First-principles data

[r²SCAN] B3As2Sb [Imm2, no. 44], -1.5% strain applied along the [010] axis: energy relative to the unstrained structure = 3.138 meV per atom, uniaxial normal stress (compression negative) = -4.434 GPa